Computed values

SrCaPdGa in Amm2, (110) surface, 10.7 Å film by HSEsol -> theoretical energy band gap 0.00 eV
RhSrF6 (11-20) in R-3m, #166, 3.6 Å thick layer by PBEsol+SOC (remark: doubtful: it includes the strain energy of another functional's geometry) -> E_surf 0.19 J m-2
rhombohedral GST427 by r2SCAN+rVV10 -> theoretical largest eigenvalue gap in the neighborhood of the Fermi level 0.321 eV, theoretical E_LUMO − E_HOMO 0.321 eV
rutile vanadium(IV) oxide in P4_2/mnm, #136, Se substitutional on O (Se(O)), x_Se = 25% by DFT (LDA) -> density of states N(E) averaged over approximately EF ± 0.4 eV 0.578 states/eV per atom, spin polarisation near the Fermi level 69.99 %, net spin magnetisation per cell 2.001 μ_B, maximum local spin moment 1.309 μ_B
Zn2Cd4SeS3Te2 in Cm, #8 by MACE-MPA-0 (machine-learned potential) -> volume 28.2 Å³/atom
PtCo2Ir (100) in P4/nmm, #129, 3.7 Å thick layer by PBEsol+SOC -> E_surf 2.63 J m-2
GaIn7Se5S3 in P3m1, #156, neutral vacant Se site (VSe) (site 2 of 5), vs. pure elements, 48 atoms/cell by N12 (remark: doubtful: it includes the strain energy of another functional's geometry) -> formation enthalpy 1.94 eV
SnCaF6 in Fm-3m, #225 by hybrid DFT (HSE06) -> a-axis lattice constant 8.463 Å, crystal density 2.989 g/cm^3, average nearest-neighbor distance 2.007 Å, shortest interatomic distance d_min 1.971 Å
scheelite-type yttrium vanadate, Fe substitutional on vanadium (Fe(V)), 1-in-4 replacement by WC -> net spin magnetisation per cell 3.001 μ_B, maximum local spin moment 2.081 μ_B
Cs2Rb2OAt2 in I4/mmm, (100) surface, 8.5 Å film by hybrid DFT (HSE06) -> theoretical energy band gap 1.54 eV
Sn2MnO2Cl2, S substitutional on Cl (SCl) in a sheet, 1-in-10 replacement by AM05 (remark: not the ground state; doubtful) -> work function Φ 4.47 eV
In6Se5S in P3m1, Cd substituting for In (site 2 of 6), 1 in 18 by DD-RSH-CAM -> maximum local spin moment 0.123 μ_B
LaBaTe2 in R3m, #160 by hybrid DFT (HSE06) -> density of states N(E) averaged over approximately EF ± 0.4 eV 0.484 states/eV per atom
Ge3Si in R-3, neutral Si vacancy, 64-atom cell by DFT (r2SCAN) -> density of states N(E) averaged over approximately EF ± 0.4 eV 0.135 states/eV per atom
PtKO6I in P312, #149 by hybrid DFT (HSE06) -> volume 15.6 Å³/atom
TaV2Ge6 in C222, (001) surface, 13.2 Å film by DFT-PBEsol -> magnetic moment per atom 0.17 μB per atom